Computed values

largely disordered Zr3Pt/amorphous HfO2, with 2 O/nm² at the interface by DFT (r2SCAN) (remark: a learned potential made the glass) → Φm,vac (separated metal slab) 3.594 eV, work of separation W_sep without relaxation 4.198 J/m2
LuTa/amorphous HfO2 by DFT (r2SCAN) (remark: a learned potential made the glass) → Φm,vac (separated metal slab) 3.032 eV, work of separation W_sep without relaxation 3.726 J/m2
Zr3Fe on amorphous HfO2 by DFT (r2SCAN) (remark: a learned potential made the glass) → Φm,vac (separated metal slab) 3.438 eV, work of separation W_sep without relaxation 3.606 J/m2
crystalline Pt3Ru/amorphous ZrO2, with 4.5 O/nm² at the interface by DFT (r2SCAN) (remark: a learned potential made the glass) → Φm,vac (separated metal slab) 6.320 eV, work of separation W_sep without relaxation 2.134 J/m2
largely disordered CrMg on amorphous Al2O3 with 2 O/nm² between them by DFT (r2SCAN) (remark: a learned potential made the glass) → Φm,vac (separated metal slab) 3.546 eV, work of separation W_sep without relaxation 2.772 J/m2
largely disordered Al3Ni/amorphous HfO2, with 4.5 O/nm² at the interface by DFT (r2SCAN) (remark: a learned potential made the glass) → Φm,vac (separated metal slab) 4.445 eV
largely disordered CaCr on amorphous Al2O3 by DFT (r2SCAN) (remark: a learned potential made the glass) → Φm,vac (separated metal slab) 2.816 eV, work of separation W_sep without relaxation 3.610 J/m2
crystalline NbTa/amorphous ZrO2 by DFT (r2SCAN) (remark: a learned potential made the glass) → Φm,vac (separated metal slab) 3.854 eV, work of separation W_sep without relaxation 3.398 J/m2
largely disordered Y3Ta on amorphous HfO2 with 4.5 O/nm² between them by DFT (r2SCAN) (remark: a learned potential made the glass) → Φm,vac (separated metal slab) 3.142 eV
NbNi/amorphous ZrO2 by DFT (r2SCAN) (remark: a learned potential made the glass) → Φm,vac (separated metal slab) 3.970 eV, work of separation W_sep without relaxation 3.010 J/m2
Mg3Fe/amorphous HfSiO4 by DFT (r2SCAN) (remark: a learned potential made the glass) → Φm,vac (separated metal slab) 3.389 eV
Ru3Pb/amorphous HfO2 by DFT (r2SCAN) (remark: a learned potential made the glass) → Φm,vac (separated metal slab) 4.150 eV, work of separation W_sep without relaxation 0.281 J/m2
crystalline Hf3VN4 on amorphous Al2O3 by DFT (r2SCAN) (remark: a learned potential made the glass) → Φm,vac (separated metal slab) 4.639 eV, work of separation W_sep without relaxation 1.012 J/m2
crystalline TaTi/amorphous HfO2, with 2 O/nm² at the interface by DFT (r2SCAN) (remark: a learned potential made the glass) → Φm,vac (separated metal slab) 4.310 eV, work of separation W_sep without relaxation 3.669 J/m2
Co3Fe/amorphous HfO2 by DFT (r2SCAN) (remark: a learned potential made the glass) → Φm,vac (separated metal slab) 4.304 eV, work of separation W_sep without relaxation 2.044 J/m2
crystalline WN/amorphous HfO2, with 2 O/nm² at the interface by DFT (r2SCAN) (remark: a learned potential made the glass) → Φm,vac (separated metal slab) 5.023 eV, work of separation W_sep without relaxation 3.545 J/m2
crystalline Mo3W/amorphous ZrO2, with 7 O/nm² at the interface by DFT (r2SCAN) (remark: a learned potential made the glass) → Φm,vac (separated metal slab) 5.667 eV, work of separation W_sep without relaxation 2.943 J/m2
crystalline WAlN2 on amorphous ZrO2 with 4.5 O/nm² between them by DFT (r2SCAN) (remark: a learned potential made the glass) → Φm,vac (separated metal slab) 5.910 eV
crystalline Zr3Tl on amorphous HfO2 with 2 O/nm² between them by DFT (r2SCAN) (remark: a learned potential made the glass) → Φm,vac (separated metal slab) 3.744 eV, work of separation W_sep without relaxation 3.604 J/m2
crystalline IrW/amorphous ZrO2, with 2 O/nm² at the interface by DFT (r2SCAN) (remark: a learned potential made the glass) → Φm,vac (separated metal slab) 5.481 eV, work of separation W_sep without relaxation 3.136 J/m2
Al3Ba/amorphous Al2O3 by DFT (r2SCAN) (remark: a learned potential made the glass) → Φm,vac (separated metal slab) 2.308 eV, work of separation W_sep without relaxation 1.250 J/m2
crystalline NbSc/amorphous Al2O3, with 4.5 O/nm² at the interface by DFT (r2SCAN) (remark: a learned potential made the glass) → Φm,vac (separated metal slab) 3.070 eV, work of separation W_sep without relaxation 3.111 J/m2
crystalline TaTiC2 on amorphous HfSiO4 with 7 O/nm² between them by DFT (r2SCAN) (remark: a learned potential made the glass) → Φm,vac (separated metal slab) 5.067 eV
crystalline ScVC2/amorphous HfSiO4, with 2 O/nm² at the interface by DFT (r2SCAN) (remark: a learned potential made the glass) → Φm,vac (separated metal slab) 4.144 eV, work of separation W_sep without relaxation 2.186 J/m2